First-principles data

r2SCAN+D3(BJ) gives the V_K^{0} defect (site 1 of 2) in NbTaK2O6 in Cm (supercell of 30 atoms) (remark: doubtful) a total spin moment per cell of 0.500 μ_B and a maximum local spin moment of 0.050 μ_B.

PBEsol+D3(BJ) gives the P_Se defect (site 2 of 6) in Zn2CdMg3Se6 in Cm (sublattice concentration 1/18) a total spin moment per cell of 0.997 μ_B and a maximum local spin moment of 0.175 μ_B.